First-principles data

We ran vdW-DF-cx on C2HfO8Sn (I-4m2, #119) (P = 1.5 GPa) (remark: doubtful) and found that its CBM effective mass is 0.60 m_e.
We ran WC on CGePb2 (R3m, #160) and found that its E_form is 1.03 eV atom⁻¹.